Calculated properties

Crystal; System; Method; Remark; Segregation energy from a substitutional site in bulk RhAl (negative if bound) [eV]
Mo substituting for Al at the Σ3 (111)[1-10] symmetric tilt grain boundary in RhAl with the CsCl structure; replacing the least crowded aluminum atom, one solute atom for every 0.61 nm²; r2SCAN meta-GGA; not checked against measurements; -0.21